Calculated properties

| Crystal | Case | Method | Remark | E_ea relative to the bulk conduction-band edge (positively polarised face) [eV] | Electron affinity χ of the negatively poled surface, referenced to the bulk conduction band minimum [eV] |
|---|---|---|---|---|---|
| unsupported 2-cation-layer (001) slab cleaved from ferroelectric o-ZrO2 (Pca21) | bulk P along [001], H2O surface density of 2 per 27 Å² on each of the two faces | HSE06 on r2SCAN+rVV10 geometries | not checked against measurements; it may have no barrier to the lower form; sensitive to the arrangement of H; only metastable; the k-mesh can miss a band edge | 0.94 | 1.25 |